According to DD-RSH-CAM, phosphorus at the sulfur position in β-gallium(II) sulfide has a transition level above valence band (0/-1) of 0.84 eV and a transition level below conduction band (0/-1) of 1.94 eV.